DFT results

Formula & Space group & Theory & Result \\
\hline
monoclinic CH$_{4}$FMgNa$_{3}$O$_{7}$P$_{2}$ & P2$_{1}$/m & r²SCAN + SOC & valence-band spin splitting 0.00 meV; valence-band spin-splitting constant 0.00 eV Å; spin-orbit-induced spin splitting in the conduction band 0.00 meV; k-linear conduction-band spin-splitting coefficient 0.00 eV Å \\
orthorhombic silicon dioxide (SiO$_{2}$) & Imma & r²SCAN + SOC & valence-band spin splitting 0.00 meV; valence-band spin-splitting constant 0.00 eV Å; spin-orbit-induced spin splitting in the conduction band 0.00 meV; k-linear conduction-band spin-splitting coefficient 0.00 eV Å \\
Rb2YBiS4 & P2/m & r²SCAN + SOC & valence-band spin splitting 0.00 meV; valence-band spin-splitting constant 0.00 eV Å; spin-orbit-induced spin splitting in the conduction band 0.00 meV; k-linear conduction-band spin-splitting coefficient 0.00 eV Å \\
monoclinic ordered K$_{1.5}$Na$_{0.5}$AuAs & Pm & r²SCAN + SOC & valence-band spin splitting 0.00 meV; spin-orbit-induced spin splitting in the conduction band 10 meV; k-linear conduction-band spin-splitting coefficient 0.57 eV Å \\